Calculated properties

With HSE06 hybrid DFT, we obtain for La2 O4 Zn1 (space group No. 64) a theoretical band gap of 3.38 eV.

Calculations on Ba15 Gd1 Li1 Ni15 O32 (space group No. 1) with r²SCAN+U yield a theoretical band gap of 1.06 eV.